First-principles data

formula; method; remark; result
amorphous Ge15Te50Se35; r2SCAN+rVV10; a learned potential made the glass; "density 5.007 g/cm³; Young's modulus 16.3 GPa; mean coordination 2.38; mean bond length 2.574 Å; formation energy -0.0243 eV/atom"
amorphous Co77Y13Fe10; r²SCAN; a learned potential made the glass; "density 7.769 g/cm³; mean coordination 12.4; mean bond length 2.649 Å; formation energy 0.0309 eV/atom"